First-principles data

Ag2S2O5 (space group Cm) was studied in r²SCAN+rVV10, where its heat of formation equals -0.9 eV atom⁻¹. a (013)-oriented Cs₈CrAs₁₄O₄ surface (space group C2) (ISPIN = 1) was studied in r²SCAN+rVV10, where its surface energy σ equals 0.2 J/m². Within r2SCAN meta-GGA, Sc3O4 (space group P321) is found to have a volume per atom of 12 A^3/atom. HgCrO₄ (space group Cmcm) was studied in r2SCAN meta-GGA, where its crystallographic density Dx equals 5.84 g/cc, its E_hull (compound itself excluded from the hull) equals -19 meV atom⁻¹ and its E_coh equals 3.85 eV atom⁻¹. Experiment gives HgCrO4 (monoclinic) a density of 6.06 g/cm³ (298 K). ScOsO₄ (space group P2₁/c) was studied in r2SCAN meta-GGA, where its largest atom-resolved magnetic moment equals 1.18 μB, its magnetization equals 0.00 T and its energy of the lowest non-ferromagnetic order relative to the ferromagnetic state equals -203 meV per magnetic atom. Within r2SCAN meta-GGA, ZrTiVMn₃ (space group P4mm) is found to have a shear modulus of 51 GPa and an E-modulus of 125 GPa. Fe3ScO6 (space group Ia-3) was studied in r²SCAN+U, where its magnetization allowing for noncollinear spins equals 0.00 T and its energy of the FM state above the lowest magnetic order (collinear or noncollinear) equals 112 meV per magnetic atom. Within r²SCAN+U, FeScTaO₅ (space group P-1) is found to have a volume per atom of 12 A^3/atom. SnSiO₄ (space group Pnma) was studied in r²SCAN+rVV10, where its crystallographic density Dx equals 4.94 g/cc, its E_hull (compound itself excluded from the hull) equals 117 meV atom⁻¹ and its E_coh equals 5.67 eV atom⁻¹. Within HSE06 hybrid DFT, HfSnF₈ (space group Cmmm) is found to have a calculated band gap of 6.6 eV. Within r²SCAN+rVV10, Rh₂ZrS₅ (space group C2/m) is found to have a net magnetization of 0.0 Bohr magnetons per atom. Within r2SCAN meta-GGA, Ti₃Mn₄GaH (space group P4/mmm) is found to have a largest atom-resolved magnetic moment of 3.15 μB, a magnetization of 0.00 T and an abs((N_↑ − N_↓)/(N_↑ + N_↓)) at EF of 0.00 %. The (10-14) surface of CoRhO3 (space group R3c) (no spin) was studied in r2SCAN meta-GGA (remark: may be polar), where its surface energy σ equals 2.1 J/m². SrRu₂O₄ (space group P2₁/m) was studied in r2SCAN meta-GGA, where its volume per atom equals 13 A^3/atom. Na₂FeI₄ (space group Amm2) was studied in r²SCAN+U+rVV10, by a search for non-collinear orders, where its M_tot (noncollinear) equals 0.00 μB per formula unit. Ni2O(SeO4) (space group I41/amd) was studied in r²SCAN+U, where its largest atom-resolved magnetic moment equals 1.69 μB, its magnetization equals 0.00 T and its energy of the lowest non-ferromagnetic order relative to the ferromagnetic state equals -8.9 meV per magnetic atom. Within r2SCAN meta-GGA, AgZrO₃ (space group Im-3) is found to have a crystallographic density Dx of 6.54 g/cc, an E_hull (compound itself excluded from the hull) of 94 meV atom⁻¹, an E_coh of 5.63 eV atom⁻¹ and a DOS at EF of 0.42 per eV per atom. SrNiAg (space group P2₁/m) was studied in r2SCAN meta-GGA, where its heat of formation equals -0.2 eV atom⁻¹. Within r²SCAN+DMFT at 600 K with a fixed double counting, paramagnetic, WCoB (space group Pnma) (double counting: fixed, bands: r2scan, kelvin: 600) is found to have a paramagnetic DMFT band gap of 0.0 eV, a mass enhancement m*/m from DFT+DMFT of 1.18, a γ per formula unit (DMFT) of 1.5 mJ/(mol K²), a largest long-lived local moment along one axis in paramagnetic DMFT of 0.05 μB and a maximum root-mean-square z component of the instantaneous local moment in DMFT of 1.40 μB. NbAs (space group I4₁md) was studied in r2SCAN meta-GGA, where its net magnetization equals 0.0 Bohr magnetons per atom. Os2Be17 (space group R-3m) was studied in r2SCAN meta-GGA, where its net magnetization equals 0.0 Bohr magnetons per atom. YAuRu₂O₆ (space group Cm) was studied in r2SCAN meta-GGA (remark: the magnetic order is undecided), where its net magnetization equals 0.1 Bohr magnetons per atom. Cu₃FeGaRh₃O₉ (space group P3m1) (double counting: following, bands: pbesol, kelvin: 600) was studied in PBEsol+DMFT at 600 K, where its DMFT magnetic-ion character of the band-edge states (lesser of the two edge values, 0 if there is no gap or a broad band defines it) equals 0.00 %. Within r²SCAN+rVV10, NaHg4SbTe3 (space group P-43m) is found to have a compression modulus of 40 GPa.